SnZrSe4 (tin zirconium selenide), sheet | GGA-PBEsol | calculated band gap 0.0 eV
Cu4VO4 (space group P-1) | PBE+U | volume 13 Å³ per atom
Ti-Rh-Ni compound Ti4Rh5Ni (space group P4/mmm) | r2SCAN meta-GGA | energy of formation -0.7 eV per atom
TiSi2O6 (space group C222), +2% uniaxial strain along [100] | PET-OMat-S+D3(BJ) (machine-learned potential) | volume 16 Å³ per atom